crystal & symmetry & system & theory & remark & result \\
\hline
amorphous In-Ga-Zn-O (In:Ga:Zn = 5:1:3) & - & In atom (with a share of the trapped electrons; neighbours O at 2.11, 2.34, 2.43 and 2.64 Å; nearest metal In at 2.97 Å; 1.62 Å from the defect) at an O vacancy holding one H (charge -1; as H on metal; the missing O was bonded to 3 In and 1 Zn; nearest metals In at 1.6 Å, In at 2.0 Å, Zn at 2.1 Å, In at 2.7 Å and In at 3.4 Å) & LAK on r2SCAN geometries & such values missed their lab check, which had only other elements; a learned potential made the glass; it may ionize in a larger cell; metals trap two of the electrons, and in HSE06 such forms are almost never as stable as charge +1 & C_Q(¹¹⁵In) -356 MHz; asymmetry η_Q of the quadrupole coupling tensor 0.47 \\
gaseous GeMe3(StBu) & - & name: (tert-butanethiolato)trimethylgermane & binary-encounter-Bethe (BEB) theory on G0W0 levels//ωB97X-D3(BJ) & not checked against measurements & electron impact energy at maximum σ_ion 68 eV \\
CSi & P6_3mc, #186 & lattice C atom given an initial recoil energy, 4H stacking, 192-atom box at 0 K, recoil from one of the crystallographically distinct sites, bound to 4 silicon atoms, knock-on direction tilted about 3° from [10-10] and 59° from aiming at a bonded neighbour, with the Si atom 3.5 Å ahead lying 0.7 Å off the recoil line & r2SCAN molecular dynamics & - & largest single-atom E_kin excluding the struck atom, following a recoil of 11.9 eV 2.6 eV; largest single-atom E_kin excluding the struck atom, following a recoil of 14.3 eV 2.6 eV; largest single-atom E_kin excluding the struck atom, following a recoil of 17.2 eV 2.6 eV; largest single-atom E_kin excluding the struck atom, following a recoil of 20.6 eV 2.1 eV; largest single-atom E_kin excluding the struck atom, following a recoil of 24.8 eV 4.1 eV; largest single-atom E_kin excluding the struck atom, following a recoil of 29.7 eV 6.4 eV \\
a-GaZnO (Ga:Zn = 1:1) & - & Ga atom (bonded to 4 O; 3.41 Å from the defect) at interstitial H (charge -1; as H on metal; nearest metals Zn at 1.6 Å, Zn at 1.6 Å, Ga at 2.7 Å, Ga at 3.0 Å and Ga at 3.4 Å) & HSE06 on r2SCAN geometries & such values missed their lab check; a learned potential made the glass; usually not the lowest form at this charge; includes a lasting rearrangement of the glass; the sign means little, as η is near 1 & ⁷¹Ga quadrupole coupling constant (C_Q) -5.9 MHz \\
Al & Fm-3m & S migration by the interstitial mechanism, under 1 bar of S2, as if the solution stayed dilute and no compound formed & RPBE + harmonic transition-state theory on rescaled r2SCAN geometries and vibrations & not checked against measurements; the barrier differs much at the rougher settings that chose the path & base-10 logarithm of the permeability in atoms per meter per second at 100 °C -7.1; base-10 logarithm of the permeability in atoms per meter per second at 400 °C 4.0; base-10 logarithm of the permeability in atoms per meter per second at 800 °C 9.2 \\
B2Zr & P6/mmm, #191 & silicon diffusion via vacancies, substitutional on the Zr site, paired with a Zr vacancy, chemical potentials limited by the elemental phases or spontaneous vacancy formation, competing compounds neglected & PBEsol on r2SCAN geometries & the same calculation in r2SCAN missed its lab check; may not be converged with the cell's size; diffusion in real samples may be far faster & Q with thermal equilibrium vacancies (Zr-rich limit) 9.34 eV; Q with thermal equilibrium vacancies (B-rich limit) 6.09 eV \\
(111) face of bare nickel & - & ordered monolayer of the thiol C11H24S (R-SH → RS* + ½ H2, R = undecyl), coverage 5.5 molecules nm⁻², 2 per surface cell & BEEF-vdW on rev-vdW-DF2 geometries & not checked against measurements; uncertain by about 0.2 μB & change in slab spin moment due to the molecular overlayer (ferromagnetic state) -0.3 μB per molecule \\
the aqueous oxidation of the Si-H bond of Si(OH)3-H by H2O2 with NH3 & - & 3 further explicit waters, etchant at 1 mol/L, its parts already together, multistep oxidation & ωB97M-V/SMD//B3LYP-D4 & this method missed its lab check; the change with temperature is unreliable; probably too high, as this functional overestimates saddles with a long O-O bond & Gibbs energy of activation at 80 °C taken as the largest increase from the reactants or any preceding minimum 96.9 kJ/mol; log10 k (Eyring, per bond, k in s⁻¹, 80 °C, 1 M preassociated etchant) -1.5 \\
amorphous In-Ga-Zn-O (In:Ga:Zn = 1:1:2) & - & Ga atom (bonded to 4 O at 1.82 to 1.86 Å) (the 2nd highest in coupling of 3 such), defect-free, melt-quenched sample 7 & r2SCAN & such values missed their lab check; a learned potential made the glass & ⁷¹Ga quadrupole coupling constant (C_Q) -9.9 MHz; asymmetry η_Q of the quadrupole coupling tensor 0.68 \\
polar orthorhombic (Pca21) Hf0.5Zr0.5O2 with Sc on 6.25% of the cation sites and P on 6.25% of the cation sites & - & stress-free, one quasi-random Hf14Zr14Sc2P2O64 cell & r2SCAN+rVV10 & - & average Born effective charge of Sc 4.02 e; average Born effective charge of Hf 5.21 e; average Born effective charge of Zr 5.31 e; average Born effective charge of P 4.30 e; average Born effective charge of O -2.56 e \\
Mo(110), with half a layer of O in threefold hollows (2×1) & - & N atom (bonded to 2 C and Hf, and to Mo of the surface; one of 2 alike) of intact adsorbed HfCp(NMe2)3, coverage 0.89 per nm² & PBEsol ΔSCF on r2SCAN+rVV10 geometries & not checked against measurements; at best metastable, as a reacted form is lower & core-level N 1s binding-energy shift (relative to N bonded to 2 C and Hf in gaseous HfCp(NMe2)3, a mean over 3 such atoms, after adding the adsorbate-free surface's work function) 0.38 eV \\
hydroxylated m-HfO2(001) with 7.6 bridging OH/nm² & - & band of the O-H stretch of weakly hydrogen-bonded OH bonded to two Hf (one mode per cell) at the reacting site before the step O-H* + (O)2HfCl2* → (O)3HfCl* + HCl (earlier: HfCl4 binds at O-H and loses Cl as HCl, then the grafted group loses Cl as HCl to another O-H; one surface proton had also moved), A_cell = 1.1 nm² & rev-vdW-DF2 & not checked against measurements & absolute IR intensity A per cell (E-field perpendicular to the surface) 35 km/mol \\
diamond-cubic Ge & Fd-3m, #227 & defect pair of a substitutional sulfur dopant and a substitutional aluminum dopant (S_Ge–Al_Ge), net magnetization 0 μB (q = +1), 1 μB (q = 0) & HISS & such barriers missed their lab check, and real ones can be far lower & Marcus electron-capture barrier, q = +1 0.30 eV; classical hole capture barrier at charge 0 from the configuration coordinate diagram 2.10 eV \\
β-Ga2O3(010), bare & - & reaction H2 → H* + H* (dissociative adsorption), lateral cell area of 1.37 nm² & r2SCAN+rVV10 & a product with both H on O may be much lower & bond distance of the new H-O bond in the product state 0.97 Å; bond distance of the new H-Ga bond in the product state 1.56 Å \\
surface step Mo(C6H6)2* → Mo(C6H6)* + C6H6* on Si-terminated tetragonal MoSi2(112) with a preadsorbed Mo coverage of 19.4 nm⁻² & - & lateral cell area: 1.65 nm² & rev-vdW-DF2 & this method missed its lab check on clean surfaces' barriers; the barrier may be far too high, as the path may not begin at the reactant's lowest pose; the surface itself rearranges; only an estimate, as no saddle converged & transition-state energy relative to the gas-phase reactant -4.71 eV \\
Si–N bond cleavage in Si(CH3)(NH2)2-NHSiH3 (a cluster model of SiCN) by H3PO4 together with H3O⁺ in aqueous solution & - & microsolvated by 3 additional H2O, c(preassociated etchant) = 1 mol/L, associative path & PBE0-D3(BJ)/SMD//B3LYP-D4 & this method missed its lab check; the change with temperature is unreliable; probably overstates the barrier, as another protonated group would leave first; ωB97M-V's Si-N barriers are far below those from measured etch rates & log10 k (Eyring, per bond, k in s⁻¹, 80 °C, 1 M preassociated etchant) 6.5; log10 k (Eyring, per bond, k in s⁻¹, 160 °C, 1 M preassociated etchant) 7.7 \\